Simulation summary

amorphous InGaZnO4 of low density (5.53 g/cm³), O atom (bonded to 4 In at 2.09 to 2.21 Å), defect-free, quenched sample 7 by DFT (r2SCAN) (remark: such values missed their lab check; a learned potential made the glass) -> ¹⁷O quadrupole coupling constant (C_Q) -1.61 MHz, EFG asymmetry parameter η 0.48